Ga₂ScInO₆ [R3, no. 146]; MACE-MPA-0+D3(BJ) (machine-learned potential); K0 184 GPa